Al2GaSbAs2 (11-20) surface (P3m1), film 4.2 angstroms in thickness; GGA-PBE; mean nearest-neighbor separation: 2.467 Å; film thickness (nucleus to nucleus): 2.992 Å; shortest interatomic distance d_min: 2.422 Å
2H-copper indium oxide, In-site Pb (Pb_In), substituted fraction x = 1/8; optB86b-vdW+U (remark: doubtful); net magnetic moment of the simulation cell (spin only): 0.083 μ_B; largest local magnetic moment (spin contribution): 0.015 μ_B
ordered CdAl0.5Ga1.5Se4 (C2); PET-OMat-S+D3(BJ) (machine-learned potential); cell volume per atom: 25.5 Å³/atom
infinite-layer CuCaO2; SCAN; DOS within ~0.4 eV of EF: 0.174 states/eV per atom
Cu2NF (P-4m2), O substituting for F, 12.5% O; r²SCAN; DOS within ~0.4 eV of EF: 0.360 states/eV per atom
iron arsenic sulfide (P21/c), As-site Sn (Sn_As), substituted fraction x = 1/12; r²SCAN; largest local magnetic moment (spin contribution): 0.843 μ_B
palladium silicide (P-62m); GGA-PBE (remark: doubtful: it includes the strain energy of another functional's geometry); formation energy: -0.67 eV/atom [experiment: formation enthalpy -240 kJ/mol (298 K)]
AlIn2N3 (aluminum indium nitride) (Cmc21); GGA-PBE (remark: doubtful: it includes the strain energy of another functional's geometry); ΔE_mix vs. P63mc AlN and P63mc InN: 15.46 meV per atom